PBEsol predicts that the Zr-Ni-Au-Al compound ZrNiAuAl [P-3m1] has a V/N of 16.2 Å³ per atom.
PBEsol predicts that the Fe-Ni-Pd compound Fe3Ni2Pd3 [Cmmm] has a V/N of 12.5 Å³ per atom.